First-principles data

According to DFT-LDA, an isolated sheet of In$_2$ZrSe$_3$ [P2$_1$/m] (1 layer) (remark: doubtful: it includes the strain energy of another functional's geometry) has an energy of formation of -0.76 eV/atom.